First-principles data

1. amorphous oxide with a metal composition of In:Ga:Zn = 2:1:1, H atom (neighbours Zn at 1.63 Å (which has 3 O), In at 2.09 Å (5 O); nearest O at 2.24 and 2.50 Å; H at 1.94 Å) with the most spin in its sphere at an O vacancy holding two H (charge +1; as two H on metals; the missing O was bonded to 1 In, 1 Ga and 1 Zn; nearest metals Zn at 1.7 Å, Ga at 2.0 Å, In at 2.3 Å, Ga at 2.8 Å and Zn at 3.6 Å): DFT-r2SCAN (remark: a learned potential made the glass; the structure isn't a minimum in HSE06; this form is never the stable one in HSE06) l = 0 component of the spin population in the atom's PAW augmentation sphere 0.164 electrons
2. gaseous BCl(NEt2), name: chloro(diethylamido)boron: r²SCAN-D4//ωB97X-D3(BJ) (remark: not checked against measurements) first vertical ionization energy 7.82 eV, adiabatic ionisation energy 6.22 eV, vertical electron affinity -0.08 eV, EA (adiabatic) 0.36 eV, anion VDE 0.91 eV
3. w-AlN:B with B at 8.33% of cation sites, (0001) film, biaxial strain ε = 0%, one quasi-random cation arrangement in an Al44B4N48 cell: r²SCAN+rVV10 volume per cation 19.91 Å3, ratio of lattice constants c/a 1.603, average internal cell parameter u, in units of c 0.3816, half the trace of the in-plane stress tensor (tensile positive) -0.1 GPa
4. diamond cubic Si, substitutional zinc dopant, most stable configuration of each charge state: DD-r²SCAN trace of the relaxation volume tensor for q = -1, E_F at the VBM 1.9 Å3, relaxation volume of the defect with charge -1, electron chemical potential at the CBM 4.6 Å3, slope of defect formation energy vs. (001) biaxial tensile strain, charge state -1, Fermi level at VBM -15 meV/%, minimum ∂E_form/∂ε over orientations, uniaxial tension along [110] with lateral relaxation, charge state -1, Fermi level at E_v -33 meV/%, formation energy change per unit tensile strain under [110] uniaxial stress, highest value over orientations, q = -1, E_F at the valence band maximum 20 meV/%
5. Ir(111), with a quarter layer of O in fcc hollows (2×2), Si atom (bonded to 2 H and 2 I, and to O of the surface) of intact adsorbed SiH2I2, coverage 0.98 per nm²: r²SCAN ΔSCF on r²SCAN+rVV10 geometries (remark: not checked against measurements; at best metastable, as a reacted form is lower) chemical shift of the silicon 2p3/2 binding energy relative to Si with 2 H and 2 I neighbours in SiH2I2 vapour, with the surface's pre-adsorption work function added -1.78 eV, initial-state term of the Si 2p3/2 BE shift against Si with bonds to 2 H and 2 I in SiH2I2 vapour, after addition of the work function of the surface without the adsorbate 0.31 eV, final-state (screening) part of the Si 2p3/2 shift (relative to Si bonded to 2 H and 2 I in gaseous SiH2I2, after adding the adsorbate-free surface's work function) -2.09 eV
6. gas-phase ligand-exchange reaction WOF4 + AlH3 → WH(O)F3 + AlH2F: ωB97X-D3(BJ) new W–H bond length in the first product 1.71 Å, W–H Mayer bond order in the first product (new bond) 0.94, Hirshfeld charge of W in the first product 0.90 e, newly formed Al–F bond distance in product 2 1.66 Å, Mayer bond order (MBO) of the newly formed Al–F bond in the second product 1.08, Hirshfeld (stockholder) charge on the second product's Al atom 0.61 e
7. Mo((CH3)3CN)2(HN(CH3)2)N adsorbed on Mo/N-terminated β-Mo2N(001): r²SCAN+rVV10//rev-vdW-DF2 (remark: the same calculation in rev-vdW-DF2 missed its lab check; the program warned about an electronic state) reaction energy to form it from solid molybdenum and gaseous CH4, NH3 and H2 5.25 eV
8. •N=Si2 center near the interface of Si3N4 on Si(001), 1.6 Å into the amorphous Si3N4 from interface 1, total charge 0, reaction: N-H → bare N + H on a nearby anion: r²SCAN + harmonic transition-state theory (remark: one path at one site in one model; only H's modes are counted; no tunnelling; not checked against measurements) forward H/D kinetic isotope effect at 125 °C 3.9, forward H/D kinetic isotope effect at 400 °C 2.4, reverse-rate isotope ratio, H over D, at T = 125 °C 3.7, reverse-rate isotope ratio, H over D, at T = 400 °C 2.3